DFT results

crystal, symmetry, system, method, remark, result
IGZO, #10, "Sb_{Ga}, Ga and Zn ordered in rows, charge +2, atom: Ga with 4 O at 1.86 to 1.95 Å, 3.2 Å from the defect", r²SCAN, -, Bader charge of Ga (ground state) 1.91 e; change in the Bader charge of Ga (from the perfect crystal) -0.02 e
Si(100)(2×1) with two H atoms per dimer (one on each Si), -, "etch step (*O)2(*SiH)SiH + HCl(g) → (*O)(*SiH)SiHCl + *OH (HCl breaking the Si-O back bond; O inserted in two of its back bonds), 1.18 nm² supercell", r2SCAN+rVV10, -, length of the new Si-Cl bond in the product 2.08 Å; length of the new O-H bond in the product 0.97 Å
ferroelectric orthorhombic hafnia, -, "S_{i}, in the energetically most favorable arrangement on its migration route", HSE06, a rival form or path lies close; not checked against measurements, "lowest principal value of the elastic dipole (positive if it expands the crystal) (charge -2, Fermi level at the valence band top) 14.4 eV; middle principal value of the elastic dipole (positive if it expands the crystal) (charge -2, Fermi level at the valence band top) 30.0 eV; highest principal value of the elastic dipole (positive if it expands the crystal) (charge -2, Fermi level at the valence band top) 35.1 eV"
densified form of amorphous SiO2, -, one HF molecule, transition-state theory on rev-vdW-DF2 on r2SCAN+rVV10 geometries, not checked against measurements; the glass is a bond-switching model; uncertain by an order of magnitude or more; a real film may be far more permeable; in some cells a lower path may be missing, "log10 of the permeability in mol/(m s Pa) (dilute gas, 200 °C, median over 5 cells) -23.9; log10 of the permeability in mol/(m s Pa) (dilute gas, 400 °C, median over 5 cells) -21.4; log10 of the permeability in mol/(m s Pa) (dilute gas, 900 °C, median over 5 cells) -18.7"
titanium trialuminide, #139, "free-standing (112) slab, 0.69 nm thick,, D022 structure, 3 atomic layers", r²SCAN, "this method missed its lab check on elements' work functions; magnetic here, unlike the bulk, perhaps spuriously", work function 4.10 eV
clean ruthenium (0001) surface, -, "reaction C6H17N2Si* + H2 → SiMe2(NMe2)2 + H* at a full inhibitor layer of bis(dimethylamino)dimethylsilane (bound by SiMe2(NMe2)2 → SiC6H17N2* + ½ H2; 1.9 per nm²), 1.57 nm² surface unit cell", optB88-vdW//r2SCAN+rVV10, r2SCAN+rVV10 missed its lab check on layers' densities and losses; the reference surface relaxed to a lower form, activation barrier (from the adsorbed state) 0.43 eV; transition-state energy (relative to the separated reactants) 0.35 eV; largest barrier from a minimum on the path itself 0.67 eV; reaction energy (from the separated reactants to the adsorbed products) -0.55 eV; reaction energy (from the separated reactants to the separated products) 0.56 eV; desorption energy of the gaseous product 1.11 eV
Mo(110) slab with a p(2×1) array of O adatoms in threefold-coordinated hollows (½ monolayer), -, "C atom (in C4H9S; bonded to 2 H, C and S) of reacted BuSH (split into C4H9S (on Mo) and H (on Mo)), surface coverage 0.89 nm⁻²", PBEsol ΔSCF on r2SCAN+rVV10 geometries, not checked against measurements; other products may be lower, "core-level C 1s binding-energy shift (relative to C bonded to 2 H, C and S in gaseous BuSH, after adding the adsorbate-free surface's work function) -1.50 eV"
amorphous In-Zn oxide (In:Zn = 2:1), -, "O atom (bonded to 3 In; 1.54 Å from the defect) at interstitial H (charge +1; as a hydroxyl; nearest metals Zn at 2.3 Å, In at 2.6 Å, In at 2.7 Å, In at 2.8 Å and In at 2.8 Å)", r²SCAN, "not checked against measurements; a learned potential made the glass; without the cell's charged background, about 0.2 eV higher per unit of positive charge; with the core hole its sign may differ", initial-state O 1s binding-energy shift (relative to its element's mean in the defect-free film) 0.09 eV; initial-state O 1s binding-energy shift (relative to the same atom without the defect) 0.42 eV